- gas-phase oxidative addition WCp2 + CH4 → WH(CH3)Cp2: ωB97X-D3(BJ) Hirshfeld charge on the W in the first reactant 0.20 e, C-H distance (reacting bond in the second reactant) 1.10 Å, C-H Mayer bond order (reacting bond in the second reactant) 1.00, Hirshfeld charge on the C in the second reactant -0.17 e